compound	space group	theory	theoretical energy gap [eV]
TaNbCu2Al2	Amm2	r2SCAN meta-GGA	0.0
S12A7	I-4	HSE06 hybrid DFT	2.8
YBiO4	P2/c	r²SCANh	2.2
Pd5BiSe2	I4/mmm	r2SCAN meta-GGA	0.0
Zn4TeSe3	R3m	DD-r²SCANH with spin-orbit coupling	1.6
Cu2CdSnTe2S2	C2	r²SCAN+rVV10	0.3
Ba4ZrO6	R-3c	HSE06 hybrid DFT	4.6
Ag2AlBS4	I-4	HSE06 hybrid DFT	3.2